Computed values

* ordered AlP0.5As0.5 [Pca21, #29], neutral P vacancy, simulation box of 32 atoms: DFT (LDA) (remark: doubtful) net spin magnetisation per cell 0.187 Bohr magnetons, largest local magnetic moment (spin contribution) 0.053 Bohr magnetons
* IrYSi [Pnma, #62], (010) surface, 6.3 Å thin film: r2SCAN+SOC work function φ 4.02 eV
* NbHf2TiO8 [P1, #1], neutral interstitial Hf, 36 atoms per supercell, pure elements as reference: DFT (PBEsol) (remark: doubtful) formation energy 1.72 eV
* ordered Ge1.5Si15.5Ga [Cm, #8], short dopant–dopant distance: hybrid DFT (HSE06) (remark: doubtful: it includes the strain energy of another functional's geometry) defect pairing energy (negative when pairing is favourable) -0.093 eV
* SnZn4Au3Ba2 [P-4m2, #115], neutral Zn vacancy (site 3 of 3), 30 atoms per supercell, pure elements as reference: DFT (PBEsol) (remark: doubtful: it relaxed to a cell whose proportions differ from the given one's by over 8%) formation energy 0.53 eV
* Pb4BaTe2S3 [Imm2, #44]: MS1 (remark: doubtful: it includes the strain energy of another functional's geometry) BaPb4Te5–BaPb4S5 mixing energy (Immm endmembers as reference) 35.75 meV per atom
* AlInBSb3 [Imm2, #44]: HISS electronic density of states near the Fermi level (within about 0.4 eV) 0.013 states/eV per atom
* InAuMg [F-43m, #216], (110) surface, 6.8 Å thin film: r2SCAN+SOC electronic density of states near the Fermi level (within about 0.2 eV) 0.538 states/eV per atom
* Zr4GaC3 [P63/mmc], neutral Ga-on-Zr antisite (6-fold site), 48-atom cell: DFT (PBEsol) electronic density of states near the Fermi level (within about 0.4 eV) 0.262 states/eV per atom
* Cs3RbBr4 [I4/mmm], neutral Br interstitial, 32-atom cell: DFT (LDA) net spin magnetisation per cell 1 Bohr magnetons, largest local magnetic moment (spin contribution) 0.479 Bohr magnetons
* ordered AlAs0.5Sb0.5 [R-3m, #166], (010) surface, 9.5 Å thin film: DFT (LDA) (remark: doubtful) electronic density of states near the Fermi level (within about 0.2 eV) 0.398 states/eV per atom
* ThNa2Rb2O4 [C2/m, #12], Ba incorporated on the Na sublattice, 1 in every 6 substituted: mBEEF (remark: doubtful: it includes the strain energy of another functional's geometry) substitution energy E_sub -0.13 eV
* BiTi2Sc2Sb [I4mm, #107], neutral Sc antisite on the Bi site, simulation box of 30 atoms: DFT (r2SCAN) electronic density of states near the Fermi level (within about 0.4 eV) 1.081 states/eV per atom
* In3Se4 [P-43m, #215], P incorporated on the Se sublattice, 1 in every 16 substituted: optPBE-vdW electronic density of states near the Fermi level (within about 0.4 eV) 0.286 states/eV per atom
* MgCdTe2 [R3m], (11-20) surface, 4.6 Å film: r2SCAN+rVV10+SOC (remark: doubtful: it includes the strain energy of another functional's geometry) surface energy per unit area 0.36 J/m2
* KRuO4 [I41/a]: PBEsol+DMFT maximum dynamically screened moment of a d shell in the paramagnetic state 0.539 Bohr magnetons, max. instantaneous d moment 1.719 Bohr magnetons, ratio of the quasiparticle effective mass to the band mass 1.467
* RhNbSb [F-43m, #216]: DFT (PBEsol) calculated VBM–CBM gap 0.00 eV
* ordered Nb2MoSi1.5Ge0.5 [Amm2, #38]: DFT (r2SCAN) formation energy per atom -0.53 eV per atom
* Ga2In2Mg [P4/mbm, #127]: DFT (PBEsol) calculated VBM–CBM gap 0.00 eV
* Mo4VGe3 [I4/mcm, #140]: DFT (r2SCAN) electronic density of states near the Fermi level (within about 0.4 eV) 0.585 states/eV per atom
* Bi2OSF2 [Pmc21, #26]: HISS+SOC electron effective mass m* 0.82 m₀
* Ca2Cu3Zn [Fmmm], Zr substituting for Ca (next to 10 Cu and 2 Zn), 1 in 12: r2SCAN+D3(BJ)-ATM electronic density of states near the Fermi level (within about 0.4 eV) 0.515 states/eV per atom
* SnPd2Sc2 [R-3m, #166], (0001) surface, 14.7 Å thin film: rMS-RPBEl electronic density of states near the Fermi level (within about 0.2 eV) 0.584 states/eV per atom
* SnRhIrHf [I-4m2, #119]: hybrid DFT (HSE06) second-order elastic constant C44 89.44 GPa, Hill-averaged Poisson ratio 0.308